With mBEEF, we obtain for Pt_Ir (site 1 of 2) in Ti2MnIr2NiAl2 [#115] (1 in 8) (remark: doubtful: it includes the strain energy of another functional's geometry) a substitution energy of -0.21 eV.

With HSE06+D3(BJ), we obtain for P_S in AgBiSBr2 [#63] (1 in 6) (remark: doubtful: it includes the strain energy of another functional's geometry) a substitution energy of 2.01 eV.

With r2SCAN meta-GGA, we obtain for Ga_Sn (site 2 of 2) in CaPd12Sn3 [#123] (1 in 6) a substitution energy of 0.26 eV.

With MACE-MPA-0 (machine-learned potential), we obtain for Sb substituting for Se in Ge2SSe [P3m1] (1 in 9) (remark: doubtful: it includes the strain energy of another functional's geometry) a substitution energy of 1.00 eV.

With SevenNet-0 (machine-learned potential), we obtain for Pb_In in CeAg2In [#225] (1 in 8) a substitution energy of 0.22 eV.

Calculations on Pb_Bi (site 3 of 3) in BiTeO4 [#1] (1 in 8) with r2SCAN meta-GGA yield a substitution energy of 1.32 eV.

Calculations on W substituting for Ag in delafossite AgInO2 [R-3m] (1 in 7) with mBEEF (remark: doubtful: it includes the strain energy of another functional's geometry) yield a substitution energy of 2.84 eV.

Calculations on Te_P (next to 2 Al and 2 B) in GaAl3B2P6 [#5] (1 in 18) with r2SCAN meta-GGA (remark: doubtful) yield a substitution energy of 1.71 eV.

Calculations on W_Ta (site 1 of 2) in 6R-TaSe2 [#160] (1 in 8) with DFT (PBEsol) (remark: doubtful: it includes the strain energy of another functional's geometry) yield a substitution energy of 1.62 eV.

With DFT (PBEsol), we obtain for Sb_Si (site 3 of 9) in SnSi3 [#156] (1 in 27) a substitution energy of 0.59 eV.

Calculations on Zn_Al (next to 6 Ni) in Pt2Ni2Cu2Al9 [#164] (1 in 27) with DFT (PBEsol) yield a substitution energy of 0.77 eV.

With DFT (PBEsol), we obtain for Ga_Si in Zn2GeSiAs4 [#121] (1 in 4) a substitution energy of -0.19 eV.

With PET-OMat-S (machine-learned potential), we obtain for Cd_Zn (site 1 of 3) in Cu6Zn3Sn3S8Se4 [#8] (1 in 6) a substitution energy of 0.37 eV.

Calculations on Se_Ag in AgAlO2 [#33] (1 in 8) with GAM (remark: doubtful: it includes the strain energy of another functional's geometry) yield a substitution energy of 2.20 eV.

Calculations on Li_Au in δ-AuSn (1 in 16) with DFT-LDA (remark: doubtful: it includes the strain energy of another functional's geometry) yield a substitution energy of -0.56 eV.

Calculations on Pd_Pb in rock-salt PbSe [#225] (1 in 16) with MACE-MPA-0 (machine-learned potential) yield a substitution energy of 1.68 eV.

With DFT (PBEsol), we obtain for Sn_Al (site 1 of 2) in ScAlN2 [#156] (1 in 8) a substitution energy of 4.17 eV.

Calculations on Hf_Ta in Ta2Nb3Ru5 [#10] (1 in 6) with r2SCAN+SOC (remark: doubtful: it includes the strain energy of another functional's geometry) yield a substitution energy of -0.36 eV.

With HSE06 hybrid DFT, we obtain for W substituting for Zn in wurtzite ZnSe [P63mc] (1 in 18) (remark: doubtful: it includes the strain energy of another functional's geometry) a substitution energy of 5.09 eV.

Calculations on Sn_Si (site 6 of 7) in Si7C3Ge4 [#1] (1 in 14) with HSE06 hybrid DFT yield a substitution energy of 0.52 eV.

Calculations on Na_Ba in Ba3NiO4 [#167] (1 in 12) with DFT (PBEsol) yield a substitution energy of 3.00 eV.

Calculations on Cr_Cu in stannite-type Cu2ZnGeSe4 (1 in 8) with r2SCAN meta-GGA yield a substitution energy of 0.28 eV.

Calculations on Ge substituting for N (5-fold site) in Rb2N3I [P4/mbm] (1 in 12) with WC (remark: doubtful: it includes the strain energy of another functional's geometry) yield a substitution energy of 2.93 eV.

Calculations on Cd_Na in rhombohedral NaNbO3 [#161] (1 in 8) with r2SCAN meta-GGA (remark: doubtful) yield a substitution energy of 2.73 eV.

With MACE-MPA-0 (machine-learned potential), we obtain for In_Hg in Mg2HgS3 [#43] (1 in 4) a substitution energy of -0.59 eV.

Calculations on S_Se (site 1 of 2) in Sc5SbSe4 [#12] (1 in 12) with r2SCAN meta-GGA yield a substitution energy of -0.53 eV.

With HSE06 hybrid DFT, we obtain for K replacing Rb in RbBeCl₃ [C2/m] (1 in 6) a substitution energy of 0.11 eV.

With PET-OMat-S (machine-learned potential), we obtain for B_C in Nb4AlSnC2 [#187] (1 in 8) a substitution energy of 0.14 eV.

With MACE-MPA-0 (machine-learned potential), we obtain for Y_Zr in Hf6Zr2Mn [#189] (1 in 6) a substitution energy of 0.40 eV.

With DFT (PBEsol), we obtain for Mn_Mg in MgTi [#129] (1 in 18) a substitution energy of 0.90 eV.

With HSE06 hybrid DFT, we obtain for P substituting for O (2-fold site) in LiNbO3 [Pm] (1 in 18) (remark: doubtful: it includes the strain energy of another functional's geometry) a substitution energy of 6.15 eV.

With PET-OMAD-S (machine-learned potential), we obtain for Sn_Si (next to 3 Pt and 6 Zr) in ZrPtSi [#157] (1 in 9) a substitution energy of 1.60 eV.